Computed values

| formula | space group | case | method | work of adhesion to Au(111) by r2SCAN [J/m²] | wetting ratio with Au(111) by r2SCAN | energy of the interface with Au(111) by r2SCAN [J/m²] |
|---|---|---|---|---|---|---|
| MgVO2 | I41/amd | partner: Au(111) | r2SCAN | 1.35 | 0.78 | 0.82 |
| Ta2V4O9 | P-3c1 | partner: Au(111) | r2SCAN | 1.32 | 0.77 | 1.03 |